{"compound": "Zr₂SSe₂Te", "space_group": "No. 156", "system": "in the Sn₂SSe₂Te lattice", "method": "HISS", "calculated band gap Eg [eV]": 0.43}